Simulation summary

[RPBE] a regular Si-O bond near the interface of SiO2 on Si(001), 0.7 Å into the amorphous SiO2 from interface 1, total charge 0, reaction: among the atoms of Si-O + H2O, a step that breaks O-H and forms Si-O and O-H (remark: one path at one site in one model; not checked against measurements): final-state energy relative to the isolated neutral site and gas-phase H2O = 1.51 eV
[DFT-r2SCAN] host Zn-O bond close to the interface of an amorphous Al2O3 film on amorphous InGaZn4O7, 0.1 Å into the amorphous InGaZn4O7 from interface 2, total charge 0, reaction: Zn-O + H2O → Zn-OH + H-O (remark: one path at one site in one model; the bonds that change differ from those named; an end point may not be fully relaxed; the path dips below its end; not checked against measurements): final-state energy relative to the isolated neutral site and gas-phase H2O = 0.61 eV